Calculated properties

At the DFT-PBEsol level, a neutral selenium vacancy in a sheet of WSeTe (36 atoms per supercell) (remark: doubtful) shows a conduction band minimum below the vacuum level of 4.19 eV. At the MS2 level, barium substituting for strontium in SrAg2Ge2 (I4/mmm) (1/5 substitution) shows a mean density of states in a window of roughly ±0.4 eV centred on EF of 0.329 states/eV per atom. At the DFT-PBEsol level, a (100)-oriented Ge3C surface (P-4m2) (16.3 Å slab) shows a mean distance to the closest neighbouring atom of 2.148 Å, a separation of the film's two opposite outermost atomic planes of 16.05 Å and a shortest interatomic distance of 1.930 Å. At the PET-OMat-S (machine-learned potential) level, a (010)-oriented In4NPAs2 surface (Cm) (10.3 Å slab) shows a surface energy σ of 0.43 J m⁻². According to DFT-PBEsol, a (11-20)-oriented W2CO surface (P3m1) (7.3 Å slab) has a valence band maximum below the vacuum level of 4.61 eV. According to DFT-PBEsol, Au2Ag3Pd3In2 (Pm) has a mean interatomic distance between silver and its 12 nearest neighbouring atoms of 2.896 Å and a mean interatomic distance between palladium and its 12 nearest neighbouring atoms of 2.885 Å. At the SevenNet-l3i5 (machine-learned potential) level, TiZrPTe2 (C2/m) (remark: doubtful: it includes the strain energy of another functional's geometry) shows an E_f of -1.00 eV per atom. According to DFT (LDA), a film, in (100) orientation, of MnP (about 8 Å thick, with boron in place of the outermost phosphorus) has a net spin moment of 0.87 μ_B/atom. According to MACE-MPA-0 (machine-learned potential), a neutral In vacancy (site 1 of 2) in In2GaSb3 (P3m1) (24-atom cell, from the pure elements) has a formation energy of 1.23 eV. According to DFT (LDA), a (11-20)-oriented δ-WN surface (5.7 Å slab) (remark: doubtful: it includes the strain energy of another functional's geometry) has a surface energy σ of 2.23 J m⁻². At the DFT-PBE level, MgZn (P63/mmc) shows a lattice constant a of 5.302 Å and a unit-cell parameter c of 8.984 Å. At the DFT-PBE level, BiSbSn2O7 (Imma) shows a mean interatomic distance between antimony and its 8 nearest neighbouring atoms of 2.517 Å. At the DFT (LDA) level, CeZrO2S2 (R3m) shows a V/N of 17.5 Å³ per atom. At the PET-OMat-S (machine-learned potential) level, AuCu4Al5 (Cm) shows a V/N of 14.8 Å³ per atom. According to DFT-PBEsol, the (001) surface of HfTiO4 (P21) (5.1 Å film) has a conduction band minimum below the vacuum level of 1.81 eV. At the DFT-PBE level, tellurium substituting for antimony (site 1 of 2) in Al5PAs2Sb2 (Cm) (1/6 substitution) shows a lattice constant a of 13.73 Å, a unit-cell parameter b of 4.163 Å, a unit-cell parameter c of 10.19 Å, an average distance from the dopant site to its 4 nearest neighbors of 2.747 Å and a relative variation of the volume per atom of 0.048 %.